Computed values

At the r2SCAN+rVV10 level, ordered Sn0.75Ge0.25Te (space group No. 123) shows an average QTAIM charge of Sn of 0.68 e, an average QTAIM charge of Ge of 0.45 e and an average QTAIM charge of Te of -0.63 e. At the DFT (r2SCAN) level, Cu7AlSe8 (space group C2) shows an average QTAIM charge of Cu of 0.49 e, an average QTAIM charge of Al of 2.19 e and an average QTAIM charge of Se of -0.71 e.